Computed values

LiGeI3 (R3c)
functional: r2SCAN+rVV10
remark: without LO-TO splitting
maximum zone-center phonon frequency (no LO-TO splitting): 228 cm^-1

Sb2TeS2 (P21/c, #14)
functional: r²SCAN
r2SCAN electronic dielectric constant: 10.95

In4SiP (P-3m1, #164)
functional: r²SCAN
solar absorption efficiency of a flat surface: 17 %
−ε_1/ε_2 at 532 nm: 1.84
reflectance at 532 nm: 81 %
daylight transmittance at a film thickness of 10 nm: 23 %
reflectance difference between polarizations at 532 nm: 8 points

Na7Pd3As2 (P-3m1, #164)
functional: r²SCAN
magnetic moment per atom: 0.0 μ_B/atom

Chevrel-phase BaMo6S8
functional: r²SCAN
magnetic moment per atom: 0.1 μ_B/atom

Cs3CdCl5 (I4/mcm)
functional: r2SCAN+rVV10
mass per unit volume: 3.69 g cm⁻³
formation energy with respect to competing phases: 28 meV/atom
cohesive energy E_c: 3.19 eV atom⁻¹

Li2YS2 (P63/mmc, #194)
functional: r2SCAN+rVV10
width of the energy window where the principal components of Re ε differ in sign: 0.03 eV
CIE 1976 a,b chroma: 6
L* value: 60
color coordinate a*: -6
colour coordinate b*: 2
solar absorption efficiency of a flat surface: 76 %

Ca2LuSbO6 (P21/c)
functional: r²SCAN
low-frequency dielectric constant: 17

AgSb6PTe2 (R-3m)
functional: r²SCAN
width of the energy window where the principal components of Re ε differ in sign: 0.00 eV
CIE 1976 a,b chroma: 1
L* value: 95
color coordinate a*: -1
colour coordinate b*: 0.00
lowest plasma energy E_p over electric-field directions: 4.28 eV

YRu2As2 (I4/mmm, #139)
functional: r²SCAN
magnetic moment per atom: 0.0 μ_B/atom

Pt7Ag (Fm-3m)
functional: anisotropic Eliashberg theory in PBEsol
superconducting critical temperature T_c (anisotropic Migdal–Eliashberg): 0.3 K

Cs2PtSe2 (Immm, #71)
functional: r2SCAN+rVV10
cell volume per atom: 32 Å³/atom

ScAlTe (P4/nmm, #129)
functional: r2SCAN+rVV10
computed energy gap: 0.0 eV

AlSbO3 (R-3, #148)
functional: r2SCAN+rVV10
mass per unit volume: 4.71 g cm⁻³
formation energy with respect to competing phases: 1 meV/atom
cohesive energy E_c: 5.43 eV atom⁻¹

NbOBr3 (P-421m, #113)
functional: r2SCAN+rVV10
magnetic moment per atom: 0.0 μ_B/atom

ScGeTe3 (R-3, #148)
functional: r2SCAN+D4
electron density-of-states effective mass: 3.33 mₑ
minimum energy separation to the next conduction band for states near the CBM: 0.70 eV
smallest principal value of the conduction-band effective mass tensor: 0.53 mₑ
splitting between the lowest and next conduction bands at the conduction band minimum: 0.79 eV
valence-band DOS effective mass: 1.49 mₑ
smallest energy separation to the next band among states near the valence band maximum: 0.00 eV

LuAu2 (I4/mmm)
functional: r2SCAN with the coupling to phonons
electronic specific heat coefficient γ calculated with r2SCAN: 2.59 mJ/(mol K²)

RbNaNb2O6 (Pm, #6)
functional: r²SCAN
computed E_g^dir: 2.86 eV

AuAl8 (Cmmm, #65)
functional: r²SCAN
mass per unit volume: 4.52 g cm⁻³
formation energy with respect to competing phases: 71 meV/atom
cohesive energy E_c: 3.66 eV atom⁻¹
electronic density of states at the Fermi level N(E_F): 0.32 per eV per atom

cubic LuH2
functional: PBEsol
phonon-limited resistivity along the most conductive direction at room temperature: 11.55 uOhm cm
electrical resistivity anisotropy ratio (max/min): 1.00
electron-phonon resistivity at 77 K in the Ziman approximation: 1.97 uOhm cm
phonon-limited temperature coefficient of resistivity α (300 K): 0.40 % per K
Drude transport lifetime τ_tr at room temperature: 16.0 fs
ħω_p (PBEsol): 5.14 eV

Y2AsO4(N3) (C2, #5)
functional: r²SCAN
ε_∞: 3.58

NbMoS4 (P-6m2)
functional: r2SCAN, for the best-conducting or the mean polarisation
photon energy at which the imaginary part of the interband dielectric function reaches 1 (highest-conductivity polarization or polarization average): 0.84 eV
lowest plasmon energy (best-conducting or mean polarization): 0.67 eV

PaAu2In (Fm-3m, #225)
functional: PBEsol with the coupling to phonons
Sommerfeld coefficient: 6.10 mJ/(mol K²)

Na2UO4 (Cmmm, #65)
functional: r²SCAN
formation energy: -2.8 eV atom⁻¹
measured: Na2UO4 (α, Pbam): formation enthalpy -1897.7 kJ/mol (298.15 K, solution calorimetry)